Computed values

formula	space group	theory	result
monoclinic Na2Sr3PaS6	No. 12	hybrid DFT (HSE06)	calculated lowest direct bandgap 2.13 eV
monoclinic Rb3Au2TlSb2	No. 6	hybrid DFT (HSE06)	calculated lowest direct bandgap 1.14 eV; calculated band gap with SOC 0.25 eV; calculated Eg^dir (with SOC) 1.05 eV
Li4Sn3O8	R-3m	hybrid DFT (HSE06)	calculated lowest direct bandgap 4.43 eV; calculated band gap with SOC 4.43 eV; calculated Eg^dir (with SOC) 4.43 eV
triclinic C8H11BO4	No. 2	hybrid DFT (HSE06)	calculated lowest direct bandgap 4.52 eV; calculated band gap with SOC 4.52 eV